Simulation summary

| compound | symmetry | functional | ΔH_f [eV atom⁻¹] | experimental value |
|---|---|---|---|---|
| Li₄O(OH)₂ | I4/mmm | r²SCAN | -1.74 | - |
| Na₂BaZnV₂O₈ | P3̄m1 | r²SCAN | -2.56 | - |
| uranyl bromide (UO₂Br₂) | Pmna | r²SCAN+rVV10 | -2.31 | UO2Br2 (phase not stated): formation enthalpy = -1132.6 kJ/mol (298 K) |
| PaOsSi₃ | I4mm | r²SCAN | -0.56 | - |
| beryllium telluride (BeTe) | F4̄3m | r²SCAN | -0.47 | - |
| Sr2Ca9O11 | P-1 | r²SCAN | -3.15 | - |
| La₃Nb₂N₆ | I4/mmm | DFT-LDA | -1.63 | - |
| NaLaBe₄N₄ | P4/mcc | r²SCAN | -1.15 | - |